First-principles data

| crystal | case | functional | remark | molecular adsorption energy, E(surface + molecule) − E(surface) − E(molecule) [eV] |
|---|---|---|---|---|
| non-crystalline HfO2 with 6.7 surface OH groups per square nanometer | tetrakis(dimethylamido)hafnium adsorbed on a full inhibitor layer of dichlorodimethylsilane (bound by SiMe2Cl2 + H* → SiC2H6Cl* + HCl; 3.3 per nm²), less one molecule per cell,, surface cell area 1.19 nm² | optB88-vdW//r²SCAN+rVV10 | not checked against measurements; one patch of a glass that a learned potential made | -0.99 |